DFT results

| Compound | Case | Functional | Remark | Result |
|---|---|---|---|---|
| first transition state for breaking the Mo-N bond of the cluster MoO2(OH)-NHMoO2OH (modelling the oxidised surface of molybdenum nitride) with HCl in water | 3 further explicit waters, etchant at 1 mol/L, its parts already together, a path on which the metal first binds the new group; at this point: Mo-Cl forms | B3LYP-D4/C-PCM | - | r(Mo–N_leaving) 2.050 Å; imaginary frequency magnitude 45 cm^-1; length of the forming Mo–Cl bond 3.696 Å; ∠(incoming group···central atom–leaving group) 79 ° |
| product complex of the gas-phase reaction Mo(N(CH3)2)4 + Si(NH2)4 → Mo(N(CH3)2)3(NH2) + Si(NH2)3(N(CH3)2) | singlet; second reactant: a molecular model of an amino group; surface modeled: silicon nitride | ωB97X-D3(BJ) | spin-contaminated | Mo–N distance (bond broken in the reaction) 4.28 Å; molybdenum-nitrogen bond order from Mayer analysis for the bond that the reaction breaks 0.00; Si–N distance (bond broken in the reaction) 3.28 Å; silicon-nitrogen bond order from Mayer analysis for the bond that the reaction breaks 0.00; Mo–N separation for the bond created by the reaction 1.97 Å; bond order (Mayer) of the Mo–N bond formed on going from reactants to products 1.08 |